formula  case  method  remark  TS energy referenced to the separated reactants, neutral dangling bond and gas-phase H₂O [eV]
a Ge dangling bond (backed by three Ge) near the interface of GeO2 on Ge(001)  0.9 Å into the Ge from interface 1, total charge 0, reaction: Ge• + H2O → Ge-OH + H  HISS  one path at one site in one model; the bonds that change differ from those named; the released atom ends up bonded, not free; an end point may not be fully relaxed; may include a change elsewhere in the stack; more than one step, with one saddle converged; not checked against measurements  1.83